Calculations on triclinic TaTiSi₄ in #2 with DFT (PBE) yield a lattice constant a of 3.553 Å, a lattice constant b of 7.142 Å and a lattice constant c of 7.191 Å.
With DFT (PBE), we obtain for the hexagonal CoTiSi(10-10) surface in #189 (t_film = 5.2 Å) a calculated band gap of 0.00 eV.
With DFT (PBEsol), we obtain for the (11-20) surface of NaHg2 in P6/mmm (10.3 Å film) a density of states within about 0.2 eV of the Fermi level of 0.394 states/eV per atom.
Calculations on tetragonal KCs₅Te₂H₂ in #139 with DFT (PBEsol) yield a bulk modulus of 14 GPa.
Calculations on the neutral Te_Sn defect in rhombohedral SnPbSTe in #160 (pure-element reservoirs, 28-atom supercell) with DFT (PBE) yield a formation energy of 1.62 eV.
With DFT (LDA), we obtain for MoPt2-type Ni₂V (ε_biaxial = -0.5%, strain plane (100)) a density of states within about 0.4 eV of the Fermi level of 0.859 states/eV per atom.
With DFT (LDA), we obtain for the fcc titanium(111) surface (t_film = 14.2 Å) a density of states within about 0.2 eV of the Fermi level of 1.896 states/eV per atom.
With vdW-DF-C09, we obtain for IrNiSi2 in Pmn21 a calculated band gap of 0.00 eV.